corundum (aluminum oxide), Mn at the Al position, charge 0, spin 2, about C1 symmetry, nucleus: O with 3 Al at 1.83 to 1.97 Å and 1 Mn at 2.07 Å, 2.07 Å from the atom with the most spin by r²SCAN on HSE06 geometries => ¹⁷O quadrupole coupling constant 2.37 MHz, atomic spin population (Voronoi partitioning) 0.052 electrons